First-principles data

PBEsol gives corundum-type In2O3 (space group R-3c) a unit-cell edge length a of 5.501 Å, a c of 14.50 Å, a theoretical density of 7.280 g/cm3, a mean NN distance of 2.125 Å and a shortest interatomic distance of 2.125 Å. When it is measured, a = 5.487, c = 14.51 Å (α, corundum) and the density is 7.311 g/cm³ (hexagonal).